| Crystal | Symmetry | System | Theory | WF [eV] |
|---|---|---|---|---|
| Ca$_2$Zn$_3$In | Cm, No. 8 | (010) facet, film thickness 6.8 Å | GGA-PBEsol | 3.7 |
| ScZr$_2$Bi | Cmcm, No. 63 | (110) facet, film thickness 8.3 Å | r²SCAN | 3.4 |
| Co2PtNi2Al5 | P4/mmm | (110) surface, 4.0 Å film | r2SCAN+rVV10 | 4.9 |
| Zr$_5$Fe$_4$Co | P4/mmm, No. 123 | (101) facet, film thickness 9.2 Å | GGA-PBEsol | 3.9 |
| HfZr$_2$N | R$\bar{3}$m, No. 166 | (11$\bar{2}$0) facet, film thickness 9.6 Å | GGA-PBEsol | 3.2 |
| V$_5$GaAl$_2$ | I4/mmm, No. 139 | (100) facet, film thickness 9.1 Å | HSE | 4.5 |
| RuIrCu | - | (101) film, about 10 Å thick, with Ni for the outermost Cu | GGA-PBEsol | 4.9 |
| Sc$_4$Ru$_3$Si | P4/mmm, No. 123 | (110) facet, film thickness 11.4 Å | BLYP | 3.8 |